Computed values

Task: estimate the DFT-PBEsol result for Ni$_{6}$Zn$_{2}$Ge (space group P-62m).
Answer: lowest optical phonon at the zone centre (negative if imaginary) 52.24 cm⁻¹

Q: What does DFT-r2SCAN give for a neutral H interstitial defect in ZrSb (space group Cmcm) (periodic cell with 36 atoms)?
A: The largest shift of a host atom is 0.047 Å.

Task: estimate the optPBE-vdW result for Mo substituting for Ti in ordered TiIn$_{0.5}$Al$_{0.5}$ (space group P4/mmm) (1 in every 16 substituted) (remark: doubtful: it includes the strain energy of another functional's geometry).
Answer: substitution energy 0.69 eV

Q: What does DFT-HSE06 give for a (100) film of SrMg2PtGa (about 9 Å thick, with Si for the outermost Ga)?
A: The work function is 3.49 eV.